## Cu4 Fe1 Pd4 [I4/mmm, no. 139]
r²SCAN results
electric field gradient Vzz at Cu: 2.09 ×10²¹ V/m²
EFG asymmetry parameter η at the Cu site: 0.82
size of the Cu NMR quadrupolar coupling CQ: 11.1 MHz
highest ν_NQR(Cu): 6.15 MHz